First-principles data

Compound & Symmetry & Functional & Result \\
\hline
monoclinic Ag$_{2}$Mg$_{3}$(AsO$_{4}$)$_{3}$ & C2/c & r²SCAN & effective electron mass in the b direction 21 m_e; effective electron mass at 4° to the a direction 22 m_e \\
NiTcBr6 & P-31m & r²SCAN+U+rVV10 & effective mass of electrons along the crystallographic c axis 1.1 m_e \\
CsMnFe2Br8 & Cm & r²SCAN+U+rVV10 & effective electron mass in the b direction 2.7 m_e; conduction-band effective mass along a 16 m_e \\
tetragonal MgAl$_{2}$Se$_{4}$ & I-42m & r²SCAN+rVV10 & in-plane (ab) electron effective mass 0.23 m_e; effective mass of electrons along the crystallographic c axis 0.26 m_e \\
orthorhombic FrCeCuS$_{3}$ & Cmcm & r²SCAN+rVV10 & conduction-band effective mass along a 12 m_e; effective mass of electrons along the crystallographic c axis 44 m_e \\
monoclinic RbAcSnS$_{4}$ & P2$_{1}$/m & r²SCAN+rVV10 & effective electron mass in the b direction 0.46 m_e; effective electron mass at 9° to the a direction 0.82 m_e; effective mass of electrons at an angle of 9° to the normal of the ab plane 2.2 m_e \\
monoclinic C$_{8}$H$_{6}$Br$_{2}$Cl$_{2}$CuN$_{4}$ & P2$_{1}$/c & r²SCAN+rVV10 & effective electron mass in the b direction 3.3 m_e; effective electron mass at 22° to the a direction 25 m_e; effective mass m$_{n}$* for electrons 16° away from [101] 38 m_e \\
RbTl2PuF6 & P21/c & r²SCAN & effective mass of electrons at an angle of 14° to the normal of the ab plane 0.84 m_e; effective electron mass in the b direction 1.7 m_e; effective electron mass at 14° to the a direction 1.8 m_e \\
orthorhombic BiAsS$_{3}$ & Pnma & r²SCAN+rVV10 & effective electron mass in the b direction 0.14 m_e; conduction-band effective mass along a 0.41 m_e; effective mass of electrons along the crystallographic c axis 2.7 m_e \\
monoclinic C$_{4}$H$_{3}$Cl$_{2}$NS & P2$_{1}$/c & r²SCAN+rVV10 & effective mass of electrons at an angle of 5° to the normal of the ab plane 0.95 m_e; effective electron mass at 5° to the a direction 2.9 m_e \\
monoclinic KHTeOF$_{4}$ & P2$_{1}$ & r²SCAN & effective mass m$_{n}$* for electrons 21° away from [101] 0.90 m_e; effective mass m$_{n}$* for electrons 3° away from [10−1] 0.92 m_e; effective electron mass in the b direction 4.5 m_e \\
orthorhombic KMgAlF$_{6}$ & Imma & r²SCAN & conduction-band effective mass along a 0.58 m_e; effective mass of electrons along the crystallographic c axis 0.59 m_e; effective electron mass in the b direction 0.59 m_e \\
PbBi2O4 & C2/m & r²SCAN+rVV10 & effective mass of electrons at an angle of 6° to the normal of the ab plane 0.64 m_e; effective electron mass at 6° to the a direction 0.72 m_e; effective electron mass in the b direction 1.5 m_e \\
monoclinic SrNiN$_{3}$ & C2/m & r²SCAN & effective mass of electrons at an angle of 6° to the normal of the ab plane 3.3 m_e; effective electron mass in the b direction 3.5 m_e; effective electron mass at 6° to the a direction 9.8 m_e \\
tetragonal Na$_{4}$PuO$_{5}$ & I4/m & r²SCAN & effective mass of electrons along the crystallographic c axis 5.5 m_e \\
monoclinic C$_{8}$H$_{14}$N$_{4}$O$_{4}$S$_{2}$Zn & C2/c & r²SCAN+rVV10 & conduction-band effective mass 10° off the bc-plane normal 14 m_e; effective electron mass in the b direction 24 m_e \\
monoclinic PbCu$_{2}$O$_{2}$ & C2/c & r²SCAN & effective mass of electrons at an angle of 3° to the crystallographic c axis 0.33 m_e; effective electron mass in the b direction 0.45 m_e; conduction-band effective mass 3° off the bc-plane normal 0.59 m_e \\
SrAgBr6 & P-1 & r²SCAN+rVV10 & conduction-band effective mass along the [11−1] axis 4.5 m_e; effective electron mass at 19° to the a direction 19 m_e \\
monoclinic NiNCl$_{2}$ & C2/m & r²SCAN+U+rVV10 & effective electron mass in the b direction 3.0 m_e; effective mass of electrons along the crystallographic c axis 3.3 m_e \\
monoclinic NaAgZn$_{2}$F$_{6}$ & C2/c & r²SCAN & effective mass m$_{n}$* for electrons 4° away from [101] 0.51 m_e; effective electron mass in the b direction 0.53 m_e; effective mass of electrons at an angle of 26° to the crystallographic c axis 0.55 m_e \\
orthorhombic ZnInON & Pmc2$_{1}$ & r²SCAN & effective mass of electrons along the crystallographic c axis 0.084 m_e; effective electron mass in the b direction 0.092 m_e; conduction-band effective mass along a 0.11 m_e \\
orthorhombic Ag$_{3}$Cl$_{2}$F & Cmc2$_{1}$ & r²SCAN & effective electron mass in the b direction 0.31 m_e; effective mass of electrons along the crystallographic c axis 0.33 m_e; conduction-band effective mass along a 0.35 m_e \\
tetragonal Bi$_{14}$MoO$_{24}$ & I4/m & r²SCAN & in-plane (ab) electron effective mass 0.89 m_e; effective mass of electrons along the crystallographic c axis 0.64 m_e \\
triclinic Re$_{3}$Se$_{4}$Cl & P-1 & r²SCAN+rVV10 & effective mass m$_{n}$* for electrons 23° away from [1−10] 1.2 m_e; effective electron mass along a direction 22° from [010] 1.6 m_e; effective mass of electrons at an angle of 6° to the normal of the ab plane 5.7 m_e \\